crystal & symmetry & theory & result \\
\hline
CsOsIrP2 & I-4m2, tetragonal & r²SCAN & computed band gap with SOC 0.00 eV \\
Ba3Ge2Si2 & C2/m, monoclinic & r²SCAN & CIELAB lightness 67; CIELAB a* 1; b* coordinate in CIELAB colour space 4; CIELAB chroma 4 \\